{"formula": "trirutile zinc tantalate", "case": "biaxially strained by +1.5% in the (100) plane", "expt.": "unstrained ZnTa2O6 (Pbcn): band gap 4.36 eV", "xc": "TASK", "calculated VBM–CBM gap [eV]": 3.94}
{"formula": "carbon tetrabromide (CBr4)", "sg": "I-42m", "case": "at a pressure of 2 GPa", "xc": "HSE06+D3", "calculated VBM–CBM gap [eV]": 3.80}